Calculated properties

| formula | system | method | remark | result |
|---|---|---|---|---|
| amorphous SiO2 with 4.1 F per nm² | etch step (*O)SiF3 + CF2(g) → SiF3-CF2-*O (CF2 inserting into the Si-O back bond; once the site has reacted with 2 HF), at a site with one Si that starts bonded to F at 1.56, F at 1.57, F at 1.57 and O at 1.60 Å, whose 1.60 Å bond breaks, 1.45 nm² cell | transition-state theory on r²SCAN+rVV10 | this method missed its lab check on barriers; one patch of a glass that a learned potential made; one site of one small amorphous model; the surface is metastable, as it has a lower form | decadic logarithm of the barrier-crossing frequency per vacant site in s⁻¹ from the gas at 1 Torr and 25 °C -8.7; decadic logarithm of the barrier-crossing frequency per vacant site in s⁻¹ from the gas at 1 Torr and 250 °C -5.1; decadic logarithm of the barrier-crossing frequency per vacant site in s⁻¹ from the gas at 1 Torr and 600 °C -3.0; log10(k/s⁻¹) for barrier crossing from the adsorbed state at 25 °C -3.2; log10(k/s⁻¹) for barrier crossing from the adsorbed state at 250 °C 2.0; log10(k/s⁻¹) for barrier crossing from the adsorbed state at 600 °C 4.8 |
| Cl-terminated Ge(001)-(2×1) | reaction P(SiH3)3(g) + Cl* → P(SiH3)2* + SiH3Cl(g) (exchange with a surface group; the two bonds swap partners) at a surface Ge atom, slab model with a 2.56 nm² lateral cell | transition-state theory on RPBE//r²SCAN+rVV10 | not checked against measurements | log10 of the number of barrier crossings per second per free site from the gas at 1 Torr, 300 °C -23.5; log10 of the number of barrier crossings per second per free site from the gas at 1 Torr, 400 °C -20.2; log10 of the number of barrier crossings per second per free site from the gas at 1 Torr, 500 °C -17.7 |